Simulation summary

With PBEsol ΔSCF on r2SCAN+rVV10 geometries, we obtain for a C atom (in a molecule with no bond to the surface; bonded to 3 H and Pt; one of 3 alike) of intact adsorbed Pt(MeCp)Me3 on clean NiAl(110) (at a coverage of 1.08/nm²) (remark: not checked against measurements; the hole is probably overscreened in this small cell; a charge-transfer final state, so the main line may lie higher) a C 1s BE shift (adsorbate-free surface WF added, ref. C bonded to 3 H and Pt in MeCpPtMe3 gas) of -0.46 eV.
Calculations on the reaction ZnEt2 → ZnEt* + Et* (dissociative adsorption) on rutile-TiO2(110), adsorbate-free (cell cross-section 1.15 nm² parallel to the surface) with rev-vdW-DF2//r2SCAN+rVV10 (remark: not checked against measurements; sensitive to the slab's thickness) yield a binding energy before reaction (negative if bound) of -0.75 eV and a reaction energy ΔE, separated reactants → product of -1.07 eV.
With r2SCAN meta-GGA, we obtain for a Ga atom (with a share of the trapped electrons; neighbours O at 1.88, 1.91 and 1.94 Å; nearest metal Ga at 2.76 Å; 1.49 Å from the defect) at an O vacancy with one H 2.4 Å away (charge -1; as H on metal; the missing O was bonded to 3 Ga; the metals nearest to the vacant site are Ga at 1.5 Å, Ga at 1.7 Å, Ga at 2.1 Å, Ga at 3.1 Å and Zn at 3.4 Å) in amorphous Ga-Zn oxide (Ga:Zn = 5:1) (remark: such values missed their lab check; a learned potential made the glass; metals trap two of the electrons) a ⁷¹Ga QCC (C_Q) of -15.6 MHz and a ηQ of 0.87.
With binary-encounter-Bethe (BEB) theory on Hartree-Fock orbitals with an ωB97M-V threshold, we obtain for gaseous Sn(CF3) (name: (trifluoromethyl)tin) (remark: this method missed its lab check) a maximum of the total ionization cross section σ_ion(E) for electron collisions of 8.02 Å².
With r2SCAN on HSE06 geometries, we obtain for a pair made of F replacing O and La replacing Hf in HfZrO4 (#7) (polar orthorhombic phase, Hf and Zr in alternate (001) planes, charge -1, spin 1/2, on the O site with 1 Hf and 2 Zr at a mean 2.11 Å, about C1 symmetry, nucleus: Hf with 7 O at 2.05 to 2.23 Å, 3.38 Å from the atom with the most spin) a spin-up minus spin-down electron count in the atom's Voronoi cell of 0.019 electrons.
Calculations on a pair made of Al replacing Ga and Zn replacing Ga in beta-Ga2O3 (#12) (charge -1, on the Ga site with 6 O at 1.94 to 2.07 Å, atom: Zn with 6 O at 1.99 to 2.23 Å, part of the defect) with HSE06 ΔSCF on r2SCAN geometries (remark: such values missed their lab check, which had only other elements) yield a Zn 2p core-level binding energy shift relative to substitutional Zn on the Ga site in charge state -1 of 0.05 eV.
With r2SCAN molecular dynamics, we obtain for one impact of a neutral 25 eV Ar atom on single-silanol α-cristobalite SiO2(101) (4.9 nm⁻²) dosed with 2.5 nm⁻² HF (normal incidence, impact parameters 1.30 Å to O (1.1 Å deep) and 0.26 Å to Si (2.1 Å deep), slab at 0 K, depth measured from the topmost host atom, positive inward) (remark: one trajectory, not a mean) an E_kin,slab(t = 38.7 fs) of 4.21 eV, an E_kin,slab(t = 44.7 fs) of 8.38 eV, an E_kin,slab(t = 80.7 fs) of 8.54 eV, an E_kin,slab(t = 101.7 fs) of 9.75 eV, an E_kin,slab(t = 121.2 fs) of 9.06 eV and an E_kin,slab(t = 160.2 fs) of 6.14 eV.
With RPBE//rev-vdW-DF2, we obtain for the reaction AlH(Cp)* → AlH* + (Cp)* on Al/Cu-terminated η2-CuAl(001) (axes b < c < a) (remark: this method puts whole depositions too far uphill) a reaction energy at infinite separation of the adsorbed species of -0.07 eV.
Calculations on an In atom (bonded to 5 O at 2.12 to 2.23 Å) in amorphous 1:3:6 indium-gallium-zinc oxide (defect-free, melt-quenched sample 6) with LAK on r2SCAN geometries (remark: such values missed their lab check, which had only other elements; a learned potential made the glass) yield a ¹¹⁵In nuclear quadrupole coupling constant (C_Q) of 189 MHz.
Calculations on the reaction 2 Ni(CH2CHCH2)Cp(g) + 17/2 [AlH(CH3)2]2(g) → Ni2Al3(s) + 2 Al(CH2CHCH2)(CH3)2(g) + 2 AlCp(g) + 10 Al(CH3)3(g) + 17/2 H2(g) with ωB97M-V with measured sublimation enthalpies and rev-vdW-DF2's formation energy of the solid (remark: this method missed its lab check) yield a ΔH_rxn(298 K) of 1.01 eV.
With r2SCAN meta-GGA, we obtain for He hopping between interstitial positions in tetragonal WSi2 (#139) (at the highest-energy saddle point for 3D diffusion, He coordinated by 1 W) a minimum He-W distance of 1.60 Å, a distance from He to the nearest ideal W lattice site of 1.31 Å and a He jump distance of 2.47 Å.
Calculations on transition state 2 along the aqueous HF pathway cleaving Ti-O in TiF3-OSi(OH)3, a cluster representing a silicate of Ti (3 further explicit waters, etchant at 1 mol/L, a path on which the metal first binds the new group; at this point: H transfer) with ωB97M-V/SMD//B3LYP-D4 yield a Wiberg bond index (WBI) for the Ti-O bond to the departing group of 0.45, an intrinsic atomic orbital (IAO) charge on the Ti center of 1.65 e and a partial charge on the leaving oxygen from intrinsic atomic orbital analysis of -0.93 e.